{"compound": "Nb5Si3", "space_group": "P63/mcm", "system": "neutral silicon vacancy (VSi), periodic cell with 32 atoms", "method": "DFT-PBE", "density of states within about 0.4 eV of the Fermi level [states/eV per atom]": 0.740}
{"compound": "Co7Ge6Hf4", "space_group": "Im-3m", "system": "neutral hafnium on the cobalt site (HfCo) (6-fold site), periodic cell with 34 atoms", "method": "LAK", "density of states within about 0.4 eV of the Fermi level [states/eV per atom]": 0.425}
{"compound": "CTa", "space_group": "I4/mmm", "system": "-2% biaxial strain in the (001) plane", "method": "DFT-PBE", "remark": "doubtful: the k-mesh, or the interpolation on it, may be too coarse", "density of states within about 0.4 eV of the Fermi level [states/eV per atom]": 0.305}
{"compound": "GaIn2Sb3", "space_group": "P3m1", "system": "neutral antimony vacancy (VSb) (next to 3 Ga and 1 In), periodic cell with 24 atoms", "method": "DFT-r2SCAN", "remark": "doubtful", "density of states within about 0.4 eV of the Fermi level [states/eV per atom]": 0.152}
{"compound": "Hf9Zr", "space_group": "P-6m2", "system": "neutral zirconium vacancy (VZr), periodic cell with 40 atoms", "method": "DFT-PBE", "density of states within about 0.4 eV of the Fermi level [states/eV per atom]": 0.919}
{"compound": "Si4TaW", "space_group": "C2/m", "system": "neutral silicon vacancy (VSi) (next to 5 Si, 3 Ta and 2 W), periodic cell with 36 atoms", "method": "DFT-PBEsol", "density of states within about 0.4 eV of the Fermi level [states/eV per atom]": 0.321}
{"compound": "HfZrCu2Si4", "space_group": "P4mm", "method": "DFT-PBE", "remark": "doubtful", "density of states within about 0.4 eV of the Fermi level [states/eV per atom]": 0.348}
{"compound": "AlCu", "space_group": "P4/mmm", "system": "neutral Cu-on-Al antisite, 32-atom cell", "method": "revPBE", "density of states within about 0.4 eV of the Fermi level [states/eV per atom]": 0.265}
{"compound": "HfSSn2Te5", "system": "sheet", "method": "DFT-PBEsol", "density of states within about 0.4 eV of the Fermi level [states/eV per atom]": 0.325}
{"compound": "C49 Si2Zr", "system": "substitutional germanium on the silicon site (GeSi) (next to 4 Si and 4 Zr), 12.5% Ge doping", "method": "DFT-PBE", "remark": "doubtful: the k-mesh, or the interpolation on it, may be too coarse", "density of states within about 0.4 eV of the Fermi level [states/eV per atom]": 0.263}
{"compound": "Ge3Pt4SnY4", "space_group": "P-43m", "method": "DFT-PBEsol", "density of states within about 0.4 eV of the Fermi level [states/eV per atom]": 0.937, "highest zone-centre vibration of the computed cell [cm⁻¹]": 197.1}
{"compound": "FeB-type SiTi", "method": "DFT-PBE", "density of states within about 0.4 eV of the Fermi level [states/eV per atom]": 0.423}
{"compound": "RhCoCuNi", "space_group": "Pmm2", "method": "DFT-PBE", "density of states within about 0.4 eV of the Fermi level [states/eV per atom]": 1.287, "spin polarisation near the Fermi level [%]": -52.41, "largest spin moment on one atom [μB]": 1.890, "energy of mixing from RhCo2Ni and RhCu2Ni in the Pmm2 structure [meV/atom]": 67.92}
{"compound": "MoS4Ti", "space_group": "P-6m2", "system": "substitutional chlorine on the sulfur site (ClS) (next to 3 Mo), 25% Cl doping", "method": "r2SCAN+D3(BJ)", "remark": "doubtful", "density of states within about 0.4 eV of the Fermi level [states/eV per atom]": 0.601}
{"compound": "D022 VAl3", "space_group": "I4/mmm", "system": "Ta substituting for V, 20% Ta", "method": "DFT (LDA)", "density of states within about 0.4 eV of the Fermi level [states/eV per atom]": 0.283}
{"compound": "Al2CCaGe", "space_group": "P3m1", "method": "DFT (LDA)", "density of states within about 0.4 eV of the Fermi level [states/eV per atom]": 0.191}
{"compound": "Ta2WMoC4", "space_group": "Amm2", "system": "neutral W-on-Ta antisite (site 1 of 2), 24-atom cell", "method": "DFT-PBEsol", "density of states within about 0.4 eV of the Fermi level [states/eV per atom]": 0.480}
{"compound": "ZnHf2N3I", "space_group": "P4/mmm", "method": "PW91", "remark": "doubtful", "density of states within about 0.4 eV of the Fermi level [states/eV per atom]": 0.210}
{"compound": "InTe", "space_group": "Fm-3m", "system": "neutral nitrogen interstitial defect (N_{i}), periodic cell with 32 atoms", "method": "PBE+D3(BJ)", "density of states within about 0.4 eV of the Fermi level [states/eV per atom]": 0.400}
{"compound": "NbWSi4", "space_group": "Cmmm", "system": "neutral Nb vacancy, 36-atom cell", "method": "optB88-vdW", "density of states within about 0.4 eV of the Fermi level [states/eV per atom]": 0.297}
{"compound": "HfN3TiZr", "space_group": "P3m1", "system": "substitutional molybdenum on the hafnium site (MoHf), 1 in every 4 substituted", "method": "DFT-r2SCAN", "density of states within about 0.4 eV of the Fermi level [states/eV per atom]": 0.357}
{"compound": "Pt3S2Se4", "space_group": "P3m1", "method": "PBE+D3(BJ)", "density of states within about 0.4 eV of the Fermi level [states/eV per atom]": 0.214}
{"compound": "AlCoNiTi", "space_group": "P4mm", "system": "substitutional tungsten on the titanium site (WTi), 25% W doping", "method": "optB88-vdW", "density of states within about 0.4 eV of the Fermi level [states/eV per atom]": 0.811}
{"compound": "rhombohedral Sb", "system": "+1.5% biaxial strain in the (0001) plane", "method": "DFT-r2SCAN", "density of states within about 0.4 eV of the Fermi level [states/eV per atom]": 0.214}